crystal & symmetry & case & functional & remark & result \\
\hline
gas-phase reaction WF5(hmds) → WF5 + hmds & - & hmds: bis(trimethylsilyl)amido & a collision-limit estimate on ωB97M(2)//PBE0-D3(BJ) & not checked against measurements & upper bound on log10(k∞/s⁻¹) at 200 °C -18.0; upper bound on log10(k∞/s⁻¹) at 300 °C -11.0; upper bound on log10(k∞/s⁻¹) at 400 °C -6.1 \\
polar Pca2₁ phase of Hf$_{0.5}$Zr$_{0.5}$O$_2$ with 12.5 cat.% Ti & - & (001) film with ε$_{xx}$ = ε$_{yy}$ = 0% in the film plane, one quasirandom Hf$_{14}$Zr$_{14}$Ti$_4$O$_{64}$ supercell, monodomain, index 1 for the long axis, index 3 for the polarization direction relative to fluorite & r2SCAN & not checked against measurements & C$_{44}$ 83 GPa; C$_{55}$ 66 GPa; C$_{66}$ 113 GPa \\
gas-phase reaction GeMe(NH2)3 → Ge(NH2)3 + Me & - & - & a collision-limit estimate on ωB97M(2)//PBE0-D3(BJ) & not checked against measurements & upper bound on log10(k∞/s⁻¹) at 200 °C -18.5; upper bound on log10(k∞/s⁻¹) at 300 °C -12.1; upper bound on log10(k∞/s⁻¹) at 400 °C -7.6 \\
NbSi$_2$ film grown by thermal ALD from sequential NbF$_5$ and SiH$_2$I$_2$ exposures, in that order, on Si-terminated NbSi$_2$(10$\bar{1}$2) & - & doses: 10 Pa for 2 s then 100 Pa for 10 s, with 5 s purges & a mean-field microkinetic model on rev-vdW-DF2 (worse than guessing on published processes) & this model missed its lab check; depends on steps whose barriers are unknown; some by-products' volatility is assumed; saturation is unsure, as dense layers rebuild the surface; no growth of NbSi2, with solid Nb3I8 favoured; that may be false, as this functional puts deposition too far uphill & net growth per cycle of niobium at a deposition temperature of 100 °C 0.00 atoms/nm²; net growth per cycle of silicon at a deposition temperature of 100 °C 0.00 atoms/nm² \\
gas-phase EI fragmentation pathway OsCl$_4$ + e⁻ → OsCl$_3$ + Cl⁺ + 2e⁻ & - & - & r²SCAN-D4//ωB97X-D3(BJ) & not checked against measurements; a ground state's spin is unsure & reaction threshold energy from thermochemistry at 0 K 16.05 eV \\
zinc-blende GeSi & - & B substitutional on Si (B$_{\mathrm{Si}}$), modeled as ordered, charge state q = -1 & r2SCAN & - & B displacement from the ideal lattice site 0.00 Å \\
gaseous Mo(C2H4)⁺ & - & sextet, cation of: (ethylene)molybdenum & ωB97X-D3(BJ) & - & zero-point energy E$_{ZP}$ 1.446 eV; min. harmonic vib. freq. 259 cm-1; highest ν$_{harm}$ 3247 cm-1 \\
wurtzite Al$_{0.67}$Sc$_{0.33}$N with Mg on 12.5% of the cation sites and compensating vacancies on 4.17% of the N sites & - & stress-free, Al$_{26}$Sc$_{16}$Mg$_6$N$_{46}$ SQS supercell, one configuration & LDA & the same calculation in r2SCAN+rVV10 missed its lab check & basal-plane high-frequency permittivity ε$_∞$,11, 3 ∥ c 5.51; ε$_∞$,∥ 6.05 \\
amorphous Si$_{40}$O$_{40}$N$_{18}$C$_{10}$H$_{14}$ cell representing SiOCN with 11 at.% H & - & one CO2 molecule, at one cell's bottleneck, in a ring of 8 Si, 2 C, 1 N and 5 O atoms, centred 1.86 Å from the nearest atom of the undisturbed glass, closest contact C to H 2.35 Å & transition-state theory on r²SCAN+rVV10 & not checked against measurements; the glass is a bond-switching model; for the intact gas, which may also react with the glass; uncertain by an order of magnitude or more; a real film may be far more permeable & base-10 logarithm of the gas permeability of that cell in mol/(m·s·Pa) at 200 °C in the dilute limit -27.4; base-10 logarithm of the gas permeability of that cell in mol/(m·s·Pa) at 400 °C in the dilute limit -23.9 \\
non-crystalline SiO$_2$ with 4.1 surface OH groups per square nanometer & - & reaction O-H* + AlCl3 → O-AlCl2* + HCl at a full inhibitor layer of (dimethylamino)trimethylsilane (bound by SiMe3(NMe2) + H* → SiC3H9* + C2H7N; 2.8 per nm²), simulation cell cross-section 1.45 nm² & rev-vdW-DF2//r²SCAN+rVV10 & not checked against measurements; one patch of a glass that a learned potential made; the slab has a lower form & E$_{TS}$ relative to the separated reactants 0.62 eV; activation barrier from the adsorbed state 1.33 eV; change in transition-state energy on inhibition, inhibited minus uninhibited, most favourable site on each surface 1.60 eV; energy of the separated products relative to the separated reactants -0.31 eV \\
Mo & Im-3m & S on Mo's site & PBEsol & not checked against measurements & site energy of S relative to its most favourable site, E$_f$ − E$_f$,min 0.00 eV \\
InGaZnO4 & P2/m & Li on Zn's site next to Sn on Ga's site, with its cations ordered, in its lowest form at each charge & DD-r²SCAN & the pair may not be bound; not checked against measurements & Ω$_{rel}$ for q = +2 with E$_F$ at the valence-band maximum 13.0 Å^3; V$_{rel}$ (q = +2, E$_F$ = CBM) 20.4 Å^3 \\
a C dangling bond (backed by three Si) with added H near the interface of SiO2 on the polar faces of 4H-SiC (model 2) & - & 0.9 Å into the 4H-SiC from interface 2, the C face, (000-1), of 4H-SiC against SiO2 & HISS & one site in one model; a lower structure may be missing; the same calculation in HSE06 missed its lab check & passivation reaction energy referenced to H$_2$ molecules, with the Fermi level at midgap of 4H-SiC (negative = exothermic) -2.19 eV \\
gas-phase dissociative ionization e⁻ + Ti(OtBu) → Ti + OtBu⁺ (rearranged) + 2 e⁻ & - & - & B2GP-PLYP-D3(BJ)//ωB97X-D3(BJ) & not checked against measurements; a ground state's spin is unsure; spin-contaminated & reaction threshold energy from thermochemistry at 0 K 9.79 eV \\
metathesis reaction TaCl$_5$ + AlH$_3$ → TaHCl$_4$ + AlH$_2$Cl in the gas phase & - & - & r²SCAN-D4//ωB97X-D3(BJ) & not checked against measurements & Δ$_r$H(298 K) -39.0 kJ mol⁻¹ \\
gas-phase dissociation Nb(NtBu)Br2⁺ → Nb(NtBu)Br⁺ + Br & - & - & ωB97M-V//ωB97X-D3(BJ) & not checked against measurements & dissociation energy at 0 K 3.43 eV \\
amorphous In-Zn-O with In:Zn = 1:1 & - & O atom (bonded to 3 In and 1 Zn; 3.05 Å from the defect) at interstitial H (charge +1; as a hydroxyl; nearest metals Zn at 2.2 Å, Zn at 2.3 Å, In at 2.4 Å, Zn at 2.8 Å and In at 2.9 Å) & r2SCAN & not checked against measurements; a learned potential made the glass; without the cell's charged background, about 0.2 eV higher per unit of positive charge; with the core hole its sign may differ & O 1s XPS binding energy shift (initial-state approximation) referenced to the mean of all O sites in the defect-free film -0.41 eV; initial-state chemical shift of the O 1s XPS binding energy from the same atom's defect-free value 0.21 eV \\
wurtzite GaN with Be on 18.8% of the cation sites and compensating vacancies on 6.25% of the N sites & - & fully relaxed, single Ga$_{39}$Be$_9$N$_{45}$ SQS, single domain & PBEsol & the same calculation in r2SCAN+rVV10 missed its lab check & piezoelectric charge coefficient (d33) 3.1 pm/V; piezoelectric charge coefficient (d31) -1.8 pm/V; piezoelectric charge coefficient (d15) -3.3 pm/V; clamped-film piezoelectric coefficient d33,f along c 2.20 pm/V \\
layered hexagonal (held flat) AlN with Ca on 8.33% of the cation sites and Zr on 8.33% of the cation sites & - & stress-free, one quasi-random Al40Ca4Zr4N48 cell & r²SCAN+rVV10 & - & V per cation 21.30 Å^3; ratio of lattice constants c/a 1.273 \\
Sn5 cluster on W(110) & - & lowest-energy structure found, unreacted with the surface & PBEsol & the same calculation in r2SCAN+rVV10 missed its lab check & binding energy per atom relative to isolated adatoms (positive = bound) 0.16 eV; energy to remove one atom from the cluster as an isolated adatom 0.10 eV; fragmentation energy into adsorbed clusters of 3 and 2 atoms 0.05 eV \\
layered hexagonal (held flat) AlN with O on 6.25% of the anion sites and compensating vacancies on 2.08% of the cation sites & - & stress-free, Al47N45O3 cell & r²SCAN+rVV10 & - & Q$_{Bader}$(Al), mean 2.53 e; Q$_{Bader}$(N), mean -2.53 e; Q$_{Bader}$(O), mean -1.77 e \\
H atom transfer from adsorbed CH$_2$CHCH to the Si-terminated CoSi$_2$(111) surface, leaving CHCHCH* & - & - & rev-vdW-DF2 & - & breaking C-H bond distance at the TS 1.64 Å; imaginary frequency of the transition state (magnitude, rigid slab) 666 cm-1; net charge on the adsorbate at the saddle point (Bader partitioning) -1.46 e; ZPVE correction to the forward barrier height -0.17 eV \\
gas-phase ion-pair formation e⁻ + Ir(C5Me5)(C2H4)2 → Ir(C2H4)2⁻ + C5Me5⁺ + e⁻ & - & - & ωB97M-V//ωB97X-D3(BJ) & not checked against measurements & reaction threshold energy from thermochemistry at 0 K 10.05 eV \\
e + BBr → B+ + Br- + e (ion-pair production, gas phase) & - & - & B2GP-PLYP-D3(BJ)//ωB97X-D3(BJ) & not checked against measurements & reaction threshold energy from thermochemistry at 0 K 9.50 eV \\
aqueous conversion of [TiO(H3SiO4)(OH)2]⁻ (tetrahedral, singlet, ligand bound by 1 O, protonated at O ×3) to [Ti(H3SiO4)(OH)4]⁻ (trigonal bipyramidal, singlet, ligand bound by 1 O, protonated at O ×3) & - & balanced by liquid water; ligand, in any protonation state: silicate & LC-ωPBE-D3(BJ)/SMD//B3LYP-D4 with no outer waters & not checked against measurements & ΔG°(25 °C) 24.4 kJ mol⁻¹ \\
alpha-Al$_2$O$_3$ & - & Mn substitutional on Al (Mn$_{\mathrm{Al}}$), chemical potentials referenced to the elemental phases & HSE06 & a hybrid suits this metal reservoir poorly; not checked against measurements & formation energy with the Fermi level at midgap 3.04 eV; q minimizing the formation energy E$_f$(q) at E$_F$ = E$_g$/2 above the VBM -1 e; E$_f$(q = +1, E$_F$ = E$_{VBM}$) 0.55 eV; E$_f$(q = 0, E$_F$ = E$_{VBM}$) 3.23 eV; E$_f$(q = -1, E$_F$ = E$_{VBM}$) 7.09 eV \\
amorphous In-Ga-Zn-O (In:Ga:Zn = 1:1:2) & - & In atom (neighbours O at 2.12, 2.15, 2.17, 2.22, 2.39 and 2.54 Å; nearest metal Zn at 2.87 Å; 4.62 Å from the defect) at an O vacancy (charge +1; the missing O was bonded to 1 In and 2 Zn; nearest metals Zn at 2.0 Å, Zn at 2.3 Å, In at 2.3 Å, Ga at 3.3 Å and Ga at 3.5 Å) & r2SCAN & a learned potential made the glass; it may ionize in a larger cell; this form is never the stable one in HSE06 & s-orbital spin population in the atom's PAW sphere 0.007 electrons; atomic p spin population (PAW sphere) 0.001 electrons; d-projected spin population within the atomic PAW sphere 0.001 electrons \\
amorphous In-Ga-Zn-O (In:Ga:Zn = 5:1:6) & - & Zn atom (bonded to 4 O; 3.35 Å from the defect) at an O vacancy (charge +2; the missing O was bonded to 3 In; nearest metals In at 2.3 Å, In at 2.5 Å, In at 3.0 Å, In at 3.2 Å and In at 3.3 Å) & HSE06 on r²SCAN geometries & such values missed their lab check; a learned potential made the glass; includes a lasting rearrangement of the glass & C_Q(⁶⁷Zn) 20.3 MHz \\
cubic Sc$_2$O$_3$ & #206 & interstitial F (F$_{\mathrm{i}}$), in the energetically most favorable arrangement on its migration route & PBEsol & not checked against measurements & Ω$_{rel}$ for q = -1 with E$_F$ at the valence-band maximum 6.5 Å^3; V$_{rel}$ (q = -1, E$_F$ = CBM) 5.5 Å^3 \\
CoCp(CO) adsorbed on Al/Co-terminated CoAl(110) & - & - & rev-vdW-DF2 & - & net QTAIM charge on the adsorbate -1.23 e; work function change upon adsorption at one adsorbate per 0.91 nm² -0.66 eV; wavenumber of the stiffest harmonic adsorbate mode 3152 cm-1 \\
amorphous In-Ga-O with In:Ga = 1:5 & - & O atom (neighbours Ga at 1.91 Å (which has 5 O), In at 2.12 Å (6 O), In at 2.13 Å (5 O); 2.78 Å from the defect) at an O vacancy (charge 0; the missing O was bonded to 1 In and 2 Ga; nearest metals In at 1.5 Å, Ga at 1.8 Å, Ga at 2.5 Å, Ga at 3.4 Å and Ga at 3.7 Å) & r2SCAN & such values missed their lab check; a learned potential made the glass & C_Q(¹⁷O) 3.07 MHz; electric field gradient asymmetry parameter 0.78 \\
orthorhombic antipolar polymorph of Hf$_{0.5}$Zr$_{0.5}$O$_2$ with Pbca symmetry & - & stress-free, Hf$_{16}$Zr$_{16}$O$_{64}$ SQS supercell, one configuration & LDA & - & pseudocubic lattice parameter, shortest axis 4.968 Å; median of the three pseudocubic lattice parameters 5.016 Å; longest pseudocubic lattice parameter 5.194 Å \\